DFT results

w-Al₀.₇₅Sc₀.₂₅N with 6.25% O on the anion sublattice and 2.08% compensating vacancies on the cation sublattice, cell and ions relaxed to zero stress, single Al₃₅Sc₁₂N₄₅O₃ SQS cell / HSE / piezoelectrically stiffened longitudinal sound velocity along the c axis 9.36 km/s
dissociative electron attachment to gas-phase Ti(SiH₃)₄ producing Ti(SiH₃)₃⁻ and SiH₃ / r²SCAN-D4//ωB97X-D3(BJ) (remark: not checked against measurements) / thermodynamic threshold energy at 0 K -0.72 eV